Simulation summary

crystal  symmetry  case  method  remark  result
surface Al(C2H5)3 splitting into Al(C2H5)2 and C2H5, all adsorbed, on Al-terminated θ-CuAl2(001) precovered with 1.1 hfac per nm²  -  1.83 nm² cell, hfac: hexafluoroacetylacetonate  rev-vdW-DF2  this method missed its lab check on clean surfaces' barriers; the surface itself rearranges  activation energy from the adsorbed reactant 0.21 eV; apparent activation barrier, referenced to the gas-phase reactant -1.19 eV
dissociation of adsorbed Nb(CH3)3Cl2 into adsorbed Nb(CH2)(CH3)2Cl2 and H on the Cl-covered, Si-terminated NbSi2(10-12) surface (7.8 Cl nm⁻²)  -  A = 1.53 nm²  r2SCAN+rVV10//rev-vdW-DF2  the same calculation in rev-vdW-DF2 missed its lab check on clean surfaces' barriers; the layer has a lower arrangement that the search missed; the surface itself rearranges; the layer rearranges into a higher form than its reference, and a lower one may exist  apparent activation barrier, referenced to the gas-phase reactant 1.35 eV
amorphous gallium-zinc oxide (2:1 Ga:Zn)  -  O atom (bonded to 3 Ga; 3.71 Å from the defect) at interstitial H (charge -1; as a hydroxyl; nearest metals Ga at 2.4 Å, Zn at 2.5 Å, Zn at 2.7 Å, Ga at 3.2 Å and Ga at 3.2 Å)  HSE06 on r2SCAN geometries  such values missed their lab check; a learned potential made the glass; metals trap two of the electrons  electric quadrupole coupling constant C_Q of the O-17 nucleus 5.17 MHz
vanadium nitride (VN)  P-6m2  Na interstitial migration  RPBE on r2SCAN geometries  not checked against measurements; a structure wasn't relaxed in its final electronic state  activation energy for migration in the [001] direction 0.46 eV; migration energy for three-dimensional diffusion 0.91 eV; dissolution energy of Na at the rate-limiting saddle point (reference: bulk sodium) 12.01 eV
(100) slab in vacuum with 8 cation layers cleaved from bulk rock-salt GaN (space group Fm-3m)  -  (2×2) cell, 2 H2O(ads)/36 Å² on each side  r2SCAN+rVV10  not checked against measurements; it may have no barrier to the lower form; only metastable  mean cation Bader charge Q_B in cation layer 1 from the surface, averaged over the upper and lower faces 1.73 e; mean cation Bader charge Q_B in cation layer 2 from the surface, averaged over the upper and lower faces 1.73 e; mean cation Bader charge Q_B in cation layer 3 from the surface, averaged over the upper and lower faces 1.73 e; mean cation Bader charge Q_B in cation layer 4 from the surface, averaged over the upper and lower faces 1.74 e
ferroelectric LiNbO3  R3c  interstitial Ag  HSE06 hybrid DFT  the guest may have taken a host atom's site; this charge state isn't settled  d_NN(Ag–O) at q = +3 2.14 Å; d_NN(Ag–O) at q = +2 2.10 Å; d_NN(Ag–O) at q = +1 2.19 Å; d_NN(Ag–O) at q = 0 2.19 Å; d_NN(Ag–O) at q = -1 2.19 Å
amorphous indium-gallium oxide (2:1 In:Ga)  -  O atom (of a hydroxyl; neighbours In at 2.26 Å (which has 6 O), In at 2.32 Å (6 O); H at 0.973 Å; 0.97 Å from the defect) at interstitial H (charge +1; as a hydroxyl; nearest metals In at 2.5 Å, Ga at 2.6 Å, In at 2.6 Å, Ga at 2.8 Å and In at 2.8 Å)  LAK on r2SCAN geometries  such values missed their lab check; a learned potential made the glass  electric quadrupole coupling constant C_Q of the O-17 nucleus -6.40 MHz; asymmetry parameter η of the electric field gradient tensor 0.19
corundum (alumina)  -  nearest-neighbor C(O)–C(O) pair, charge -1, spin 1/2, about C1 symmetry, nucleus: Al with 5 O at 1.81 to 2.12 Å and 1 C at 1.99 Å, 1.99 Å from the atom with the most spin  r2SCAN on HSE06 geometries  -  ²⁷Al nuclear quadrupole coupling constant (NQCC) -12.1 MHz; spin-up minus spin-down electron count in the atom's Voronoi cell 0.012 electrons
amorphous In-Ga oxide (In:Ga = 1:1)  -  O atom (neighbours In at 2.22 Å (which has 5 O), In at 2.24 Å (5 O), Ga at 2.24 Å (5 O), In at 2.30 Å (5 O); 2.42 Å from the defect) at an O vacancy (charge +2; the missing O was bonded to 2 In and 1 Ga; nearest metals In at 1.9 Å, In at 2.3 Å, Ga at 2.6 Å, Ga at 3.1 Å and In at 3.2 Å), 1 eV broadening, energy scale calibrated to ZnO's measured peak  r2SCAN with half a core hole  such values missed their lab check; a learned potential made the glass  oxygen K-edge XAS onset (0.25 Mb cross-section threshold) 531.04 eV; centroid energy of the O K-edge absorption spectrum between 528 and 548 eV 537.87 eV; position of the 1st of 2 absorption peaks at the O K edge 532.5 eV; O K-edge NEXAFS peak energy (2nd peak out of 2) 535.6 eV
MgZnO2 (Pmc21) with Al on 3.12% of the Zn sites (6.6×10²⁰ cm⁻³)  -  ordered alloy, periodic array of neutral dopants, at the undoped r2SCAN lattice, no spin-orbit coupling  LAK on r2SCAN geometries  the same calculation in HSE06 missed its lab check  rigid-band blue shift of the absorption edge of the undoped host at the same electron density 0.746 eV; optical effective mass of the undoped host in the rigid-band approximation at the same electron concentration 0.441 m0; unscreened plasma frequency ħω_p (rigid-band model of the undoped host, same electron density) 1.44 eV
V_O–F complex near the a-SiO2/1L-MoS2 interface  -  d_int = 1.8 Å (in a-SiO2, from interface #1)  HISS  one site in one model; includes a wider rearrangement of the stack; not checked against measurements  passivation energy relative to molecular F2, E_F at mid-gap of single-layer MoS2, negative when exothermic -4.87 eV; passivation reaction energy (negative if exothermic) from HF, releasing 1/2 H2 (Fermi level at mid-gap of monolayer MoS2) -1.83 eV
gas-phase abstraction TS for SiH3N(CH3)2 + O → SiH3N(CH2)(CH3) + OH  -  triplet pathway  ωB97X-D3(BJ)  -  C-H distance (breaking bond) 1.17 Å; breaking-bond C-H MBO 0.80; length of the forming O–H bond 1.53 Å; Mayer bond order (MBO) of the O–H bond being formed 0.21